Calculated properties

compound & space group & system & functional & remark & result \\
\hline
polar orthorhombic HfO$_2$ & Pca2$_1$ & nitrogen atom occupying an oxygen lattice site paired with a nitrogen atom occupying an oxygen lattice site, charge +1, spin 1/2, on the O site with 3 Hf at a mean 2.10 Å and the O site with 3 Hf at a mean 2.10 Å, about C1 symmetry, nucleus: Hf with 6 O at 2.10 to 2.31 Å and 1 N at 2.17 Å, 3.04 Å from the atom with the most spin & r2SCAN on HSE06 geometries & the electron may be partly the host's own; the isotropic part lacks core polarization & ¹⁷⁷Hf isotropic hyperfine parameter a$_{iso}$ 83.4 MHz; axial part (A∥ − A$_{iso}$)/2 of the ¹⁷⁷Hf hyperfine tensor 6.68 MHz \\
PH3 adsorbed on Si-terminated Mo5Si3(110) & - & - & detailed balance with unit sticking on r2SCAN+rVV10//rev-vdW-DF2 & the same calculation in rev-vdW-DF2 missed its lab check on binding energies & log10 of the desorption rate constant in s⁻¹ at 200 °C 0.7; log10 of the desorption rate constant in s⁻¹ at 300 °C 3.4; log10 of the desorption rate constant in s⁻¹ at 400 °C 5.3 \\